Simulation summary

* Zr3N2 (Immm): r2SCAN unscreened Drude plasma energy 4.31 eV, lowest unscreened intraband plasma energy over electric-field directions 3.39 eV, lowest-energy plasmon 14.78 eV, plasmonic FOM (−Re ε/Im ε) at 633 nm 0.05, fraction of incident sunlight absorbed by an opaque specimen 43 %, visible light transmittance of a 10 nm film 23 %